Calculated properties

Crystal  System  Theory  Remark  E(0/-1) − E<sub>V</sub> in terms of the 4H-SiC valence band edge [eV]  E(-1/-2) − E<sub>V</sub> in terms of the 4H-SiC valence band edge [eV]
Sb-for-Si substitution at a Si dangling bond whose Si is back-bonded to two C and one N, near the nitrided SiO2/4H-SiC(11-20) interface  0.7 Å deep in the 4H-SiC, measured from interface 2  TASK  one site in one model; one charge is only metastable; the same calculation in HSE06 missed its lab check  3.73  3.81